| Crystal | Space group | System | Method | Phonon frequency below which 50% of the heat is carried for a grain size of 100 nm [1/cm] | Phonon frequency below which 90% of the heat is carried for a grain size of 100 nm [1/cm] |
|---|---|---|---|---|---|
| CuMg₂(AsO₄)₂ | P1̄ | T = 600 K | r²SCAN | 86 | 252 |
| LiSrPO₄ | P6₁ | T = 300 K | r²SCAN | 56 | 158 |
| GaSiS₃ | P3̄1m | T = 600 K | r2SCAN+rVV10 | 45 | 159 |
| CdSb₂ | I4₁22 | T = 300 K | r2SCAN+rVV10 | 36 | 81 |
| Ba2EuNbO6 | C2/c | at 300 K | r²SCAN | 81 | 305 |
| NaCaMn₂(HPO₄)₂(PO₄) | C2/c | T = 600 K | r2SCAN+U | 63 | 249 |
| Ca₃(BO₃)As | P6₃/mmc | T = 600 K | r²SCAN | 79 | 219 |
| ZnSnAsP | I2₁2₁2₁ | T = 600 K | r²SCAN | 56 | 115 |